Computed values

## amorphous InGaZnO4 cooled from the melt at 270 K/ps, O atom (bonded to 1 In, 2 Ga and 1 Zn; 2.68 Å from the defect) at an O vacancy holding one H (charge +1; as H on metal; the missing O was bonded to 2 In and 2 Zn; nearest metals Zn at 1.7 Å, Zn at 2.0 Å, In at 2.1 Å, In at 3.0 Å and In at 3.5 Å)
r2SCAN meta-GGA results
remark: such values missed their lab check; a learned potential made the glass
quadrupole coupling C_Q of ¹⁷O: 3.85 MHz
field-gradient asymmetry η: 0.25

## amorphous SiO2 with 4.1 OH per nm², reaction O-H* + Si3H8 → O-SiH(SiH3)2* + H2, 1.45 nm² cell, gas at 10 Pa
transition-state theory on optB88-vdW//r2SCAN+rVV10 results
remark: r2SCAN+rVV10 missed its lab check on sticking probabilities; one patch of a glass that a learned potential made; the slab has a lower form
log10 of the net rate per site in s⁻¹, ignoring competing reactions (150 °C): -9.5
log10 of the net rate per site in s⁻¹, ignoring competing reactions (250 °C): -7.9
log10 of the net rate per site in s⁻¹, ignoring competing reactions (350 °C): -6.8
log10 of the net rate per site in s⁻¹, ignoring competing reactions (450 °C): -6.0